First-principles data

| Compound | Space group | Case | Theory | Result |
|---|---|---|---|---|
| Mg2Zn5S6Se | R3m | In substituting for Zn (site 5 of 5), 1 in 15 | r²SCAN | unit-cell parameter a 3.921 Å; cell parameter along the c axis 67.34 Å; doped-site bond distance d_avg, averaged over the 4 nearest neighbours 2.645 Å; change in cell volume per atom 2.144 % |
| INaO6Pb2 | P2_1/c, No. 14 | S-on-O substitution (SO) (site 3 of 3), 1 in 24 | evGW@r2SCAN | calculated largest gap near EF 4.774 eV; calculated gap between the highest occupied and lowest unoccupied levels 4.774 eV |